Simulation summary

α-Al2O3 (R-3c, No. 167), (v_O + v_O) complex, charge +2
functional: r2SCAN
remark: the vacancy's electrons may be shared out unevenly
Bader charge of Al (mean over 2 atoms 1.4 Å from the defect's centre): 1.81 e
Bader charge of O (mean over 2 atoms 2.3 Å from the defect's centre): -1.71 e
Bader charge of O (mean over 2 atoms 2.9 Å from the defect's centre): -1.70 e
Bader charge of Al (mean over 2 atoms 2.9 Å from the defect's centre): 2.48 e
Bader charge of Al (mean over 2 atoms 3.3 Å from the defect's centre): 2.46 e
Bader charge of O (mean over 2 atoms 3.3 Å from the defect's centre): -1.68 e